Formula, Space group, Case, Functional, Remark, Result
aluminium nitride, P63mc, "cleavage along the (01-12) plane, wurtzite structure, a corrugated cut whose sides interlock by 0.61 Å, with N outermost on both sides", r2SCAN, "this cut was chosen for its relaxed work, and a flat one may break fewer bonds", decohesion stress at 1.05 Å opening without atomic relaxation 52.8 GPa; decohesion stress at 1.4 Å opening without atomic relaxation 38.9 GPa; decohesion stress at 1.9 Å opening without atomic relaxation 12.3 GPa; decohesion stress at 2.6 Å opening without atomic relaxation 5.92 GPa; decohesion stress at 3.6 Å opening without atomic relaxation 1.89 GPa
LaSi2, I41/amd, -, PBEsol, not checked against measurements, "energy of formation of a Schottky defect per formula unit in the dilute limit 2.97 eV; energy to form two complementary antisites, unbound and far apart 7.06 eV; formation energy of an La Frenkel pair (isolated vacancy and interstitial) 8.43 eV; formation energy of an Si Frenkel pair (isolated vacancy and interstitial) 3.32 eV"
amorphous Ta2O5, -, "reaction Ta-O + HF → Ta-F + H-O of one molecule with one Ta-O bond, at one 1.89 Å bond picked for a low product, with the attacked Ta bonded to 6 O, and the leaving O to 2 Ta at an angle of 151° to the bond", r²SCAN+rVV10, this method missed its lab check on reaction energies; a learned potential made the glass; other bonds change too; the search is unsure in glasses with a metal; the molecule splits at another bond first; the attacked bond doesn't fully break, change in Gibbs free energy on reaction at 1 bar per gaseous species and 25 °C -0.88 eV; change in Gibbs free energy on reaction at 1 bar per gaseous species and 400 °C -0.29 eV; change in Gibbs free energy on reaction at 1 bar per gaseous species and 900 °C 0.49 eV
gaseous AlMe2(NCO), -, name: (isocyanato)dimethylaluminium, PBE0-D3(BJ)//ωB97X-D3(BJ), not checked against measurements, vertical ionisation energy (VIE) 9.65 eV; AIE 9.29 eV; adiabatic electron affinity Eea 0.48 eV; vertical detachment energy of the anion 1.40 eV
"cleavage of hydrogen from surface-bound CH2C(CH2)NH, with CH2C(CH2)N and H both staying adsorbed, on CoSi2(111) terminated by silicon", -, -, RPBE//rev-vdW-DF2, -, reaction barrier measured from the adsorbed reactant 1.03 eV
α-quartz silicon(IV) oxide, P3221, "Pt_i defect, μ_tot(q = 0) = 0 μB, μ_tot(q = -1) = 1 μB", DD-r²SCAN, one charge is never the lowest (negative U); such values missed their lab check, vertical absorption energy for exciting an electron from the defect at charge -1 to the conduction band 4.49 eV; vertical emission energy for radiative hole capture at charge state -1 6.09 eV; vertical absorption energy for exciting a valence band electron to the defect at charge 0 10.58 eV
the gas-phase reaction MoO2I2 → MoO2I + I, -, -, ωB97M(2)//PBE0-D3(BJ), -, bond dissociation energy at 298 K (as an enthalpy) 288.6 kJ mol⁻¹
glassy InGaZnO4, -, "Ga atom (bonded to 4 O; 2.93 Å from the defect) at interstitial H (charge -1; as a hydroxyl; nearest metals Ga at 2.4 Å, Ga at 2.5 Å, Ga at 2.7 Å, In at 2.8 Å and Ga at 2.9 Å)", r2SCAN, "such values missed their lab check; a learned potential made the glass; it may ionize in a larger cell; metals trap two of the electrons, and in HSE06 such forms are almost never as stable as charge +1", ⁷¹Ga C_Q 14.2 MHz; electric-field-gradient (EFG) asymmetry η 0.31
surface dissociation step CH3N* + * → CH2N* + H* on Al/Ni-terminated NiAl(110), -, -, harmonic transition-state theory on optB88-vdW//rev-vdW-DF2, the same calculation in rev-vdW-DF2 missed its lab check on barriers, "log10 of the forward rate constant in s⁻¹ at 200 °C 2.9; log10 of the forward rate constant in s⁻¹ at 300 °C 4.6; log10 of the forward rate constant in s⁻¹ at 400 °C 5.9; log10(k_rev/s⁻¹) at 300 °C, per site at unit coverages 7.8"
gas-phase reaction Sn(dmap)2 → Sn(dmap) + dmap, -, dmap: 1-dimethylamino-2-propoxo, r²SCAN-D4//PBE0-D3(BJ), not checked against measurements, bond dissociation energy at 298 K (as an enthalpy) 356.8 kJ mol⁻¹
amorphous indium gallium zinc oxide with an atomic ratio of In:Ga:Zn = 5:1:6, -, "O atom (bonded to 3 In and 1 Zn; 2.79 Å from the defect) at interstitial H (charge -1; as H on metal; nearest metals Zn at 1.7 Å, Zn at 1.7 Å, Ga at 2.8 Å, Zn at 3.0 Å and In at 3.1 Å)", LAK on r²SCAN geometries, such values missed their lab check; a learned potential made the glass; usually not the lowest form at this charge, ¹⁷O quadrupole coupling C_Q (eQV_zz/h) 1.21 MHz
SiH2I on Co/Si-terminated CoSi(100), -, -, rev-vdW-DF2, -, net QTAIM charge on the adsorbate 0.01 e; Δφ on adsorption at 1.17 nm² per adsorbate -0.07 eV; highest-frequency harmonic mode of the adsorbate 2126 cm-1
Al(CH3CH(CH2)CH3)2(EtCp) adsorbed on Al/Co-terminated CoAl(110), -, -, r²SCAN+rVV10//rev-vdW-DF2, the same calculation in rev-vdW-DF2 missed its lab check on binding energies; the program warned about an electronic state; the slab's lower magnetic state isn't used, Gibbs free energy change on adsorption (harmonic) at 200 °C and 10 Pa -2.00 eV; Gibbs free energy change on adsorption (harmonic) at 300 °C and 10 Pa -1.66 eV; Gibbs free energy change on adsorption (harmonic) at 400 °C and 10 Pa -1.32 eV
scission of surface-bound Al(C2H5)2Cl into surface-bound Al(C2H5)Cl and C2H5 on the Al/Rh termination of RhAl(110), -, -, harmonic transition-state theory on RPBE//rev-vdW-DF2, -, "log10 of the forward rate constant in s⁻¹ at 200 °C 9.6; log10 of the forward rate constant in s⁻¹ at 300 °C 10.2; log10 of the forward rate constant in s⁻¹ at 400 °C 10.6; log10(k_rev/s⁻¹) at 300 °C, per site at unit coverages 6.4; log10 of the reaction probability per gas-surface collision at 300 °C -5.1"
the gas-phase reaction MoOCl3 → MoOCl2 + Cl, -, -, rev-vdW-DF2//PBE0-D3(BJ), -, ΔH_298K of reaction 357.3 kJ mol⁻¹
amorphous indium gallium zinc oxide with an atomic ratio of In:Ga:Zn = 1:2:1, -, "O atom (bonded to 1 In and 3 Ga; to 1 In and 2 Ga without the defect; 3.99 Å from the defect) at an O vacancy (charge +2; the missing O was bonded to 3 Ga; nearest metals Ga at 2.5 Å, Ga at 2.7 Å, Ga at 3.3 Å, Zn at 3.3 Å and Zn at 3.4 Å)", r2SCAN, "not checked against measurements; a learned potential made the glass; includes a lasting rearrangement of the glass; without the cell's charged background, about 0.2 eV higher per unit of positive charge; with the core hole its sign may differ", "initial-state O 1s core-level shift (CLS) from the mean O binding energy in the defect-free film 0.12 eV; O 1s BE shift (initial state only, same atom, defective minus pristine) 0.31 eV"
"La/Si co-doped ZrO2 (6.25/3.12 cat.%, antipolar o-phase, Pbca) with 1.56% of its O sites vacant for charge balance", -, "fully relaxed Zr29La2SiO63 supercell, one special quasi-random structure", r²SCAN+rVV10, -, "Q_Bader(La), mean 2.15 e; Q_Bader(Zr), mean 2.68 e; Q_Bader(Si), mean 3.30 e; Q_Bader(O), mean -1.35 e"
(0001) face of beta-Si3N4 bearing 6.0 NH2 and 6.0 NH species per square nanometre, -, "surface N atom (bonded to 3 H and Si; donating an H bond to N, donating an H bond to O, donating an H bond to S; level with the adsorbate-free surface's top heavy atom) beside reacted MeSO3H (split into CH3O3S (with no bond to the surface) and H (on N)), 0.67 nm⁻² coverage", HSE06 ΔSCF on r²SCAN+rVV10 geometries, "its lab check passed, but had no case like this; other products may be lower", "EB(N 1s) (adsorbate-free surface E_vac = 0, calibrated to one experimental line) 404.41 eV; N 1s CLS relative to the substrate component 3.97 eV"
non-crystalline Ga-Zn oxide of metal composition Ga:Zn = 2:1, -, "Ga atom (bonded to 4 O at 1.81 to 1.91 Å) (the lower in coupling of 2 such), non-defective cell, melt-quench realization 2", LAK on r²SCAN geometries, such values missed their lab check; a learned potential made the glass, ⁷¹Ga C_Q -18.5 MHz
"IrF6 + HN(CH3)2 → Ir(N(CH3)2)F5 + HF (protonolysis, gas phase)", -, -, ωB97M-V//ωB97X-D3(BJ), this method missed its lab check on activation energies; strong spin-orbit coupling is left out, "ΔH_act at 298 K (quartet PES, separated reactants as zero) 2.2 kJ mol⁻¹"
polar o-ZrO2 with 6.25% of the cations replaced by Gd and 1.56% of the O sites left vacant as compensation, -, "ε = +1% (biaxial), (001) film, Zr30Gd2O63 SQS supercell, uniform P reversal, spacer and polar layers trading places", LDA, the same calculation in r2SCAN+rVV10 missed its lab check; real films switch at far lower fields, "Ec (intrinsic, max. path slope, forward) 5.2 MV/cm; Ec,int from the path's maximum slope, backward direction 5.4 MV/cm"
Al(N(CH3)2)Cl2/RuAl(100) (Al-terminated), -, -, r²SCAN+rVV10//rev-vdW-DF2, the same calculation in rev-vdW-DF2 missed its lab check on binding energies, Gibbs free energy change on adsorption (harmonic) at 200 °C and 10 Pa -1.58 eV; Gibbs free energy change on adsorption (harmonic) at 300 °C and 10 Pa -1.29 eV; Gibbs free energy change on adsorption (harmonic) at 400 °C and 10 Pa -0.99 eV
"SiO2 (amorphous, Si:OH = 6:1, model formula Si36O75H6)", -, one CO2 molecule, transition-state theory on rev-vdW-DF2 on r²SCAN+rVV10 geometries, not checked against measurements; the glass is a bond-switching model; may hold only below about 10^4 Pa; uncertain by an order of magnitude or more; a real film may be far more permeable; in some cells a lower path may be missing, "lg P at 25 °C (permeability P in mol/(m·s·Pa), dilute permeant, median over 5 cells) -25.6"
Rh_3 on clean MgO(100), -, lowest-energy flat-lying configuration, r²SCAN+rVV10, -, "minimum Rh–Rh distance within the cluster 2.43 angstrom; closest contact with a surface O atom 2.20 angstrom; Σq_Bader over the cluster atoms -0.43 e; Hirshfeld net spin population N↑ − N↓ of the cluster 4.9 Bohr magnetons; cluster–support adhesion energy, E_adh (gas-phase cluster fixed in the adsorbed geometry as reference, positive for binding) 3.05 eV"